DFT results

1. BaPtP in P213, K substituting for Ba, 1 in 8: GGA-PBE density of electronic states g(E) within roughly 0.4 eV on either side of the Fermi level 0.396 states/eV per atom